DFT results

H-covered AlN(000-1), neutral Y atom on Al's site, one top atom in four left bare, the rest capped with H, 1.00 nm² cell | RPBE//r²SCAN+rVV10 (remark: r2SCAN+rVV10 missed its lab check; includes a rearrangement of the surface) | segregation energy from the sixth atomic layer to the fourth atomic layer (negative if favourable): -0.30 eV
H-terminated GaN(0001), neutral P atom on N's site, H-covered to 0.75 monolayer, 1.05 nm² periodic surface cell | HSE06-D3(BJ)//r²SCAN+rVV10 (remark: r2SCAN+rVV10 missed its lab check; includes a rearrangement of the surface) | E_seg, 6th → 4th layer (negative if favorable): -0.28 eV